First-principles data

* CoTaTe2 (space group P2_1/c, no. 14): HSE06 calculated band gap 0.08 eV